Computed values

We ran SevenNet-l3i5 (machine-learned potential) on a neutral Ag-on-Te antisite defect (Ag_Te) (4-fold site) in tetragonal V4AgTe8 (#119) (26-atom cell, from the pure elements) and found that its formation energy is 1.46 eV. We ran PBEsol on a neutral Mn vacancy in a sheet of MnSbTe (36-atom cell, from the pure elements) and found that its formation energy is 0.24 eV. When a neutral Nb-on-Zr antisite defect (NbZr) (site 4 of 4) in trigonal Zr4TiNbN6 (#156) (48-atom cell, from the pure elements) is calculated with PBEsol (remark: doubtful: the cells may differ in a second way, such as a distortion that only some of them made, so their differences needn't come from the stated change), the formation energy is 1.38 eV. We ran HSE06 on a neutral Se-on-S antisite defect (SeS) (next to 6 Cd) in triclinic Cd7SnS2Se6 (#1) (32-atom cell, from the pure elements) (remark: doubtful: it includes the strain energy of another functional's geometry) and found that its formation energy is 0.05 eV. We ran LDA on a neutral Cu vacancy (VCu) in trigonal CoNiCuAl2 (#156) (30-atom cell, from the pure elements) (remark: doubtful: it includes the strain energy of another functional's geometry) and found that its formation energy is 1.94 eV. We ran r²SCAN on a neutral Pt vacancy (next to 4 Pt and 8 Zn) in RhPt5Zn6 (P2/m) (24-atom cell, from the pure elements) and found that its formation energy is 1.33 eV. When a neutral In vacancy (VIn) in L21 ZrAu2In (32-atom cell, from the pure elements) is calculated with r2SCAN+SOC (remark: doubtful: it includes the strain energy of another functional's geometry), the formation energy is 0.76 eV. We ran TM on a neutral Mg-on-Pt antisite (next to 4 Mg and 8 Pt) in MgPt3 (Cmmm) (32-atom cell, Pt-rich) (remark: doubtful: it includes the strain energy of another functional's geometry) and found that its formation energy is 1.57 eV.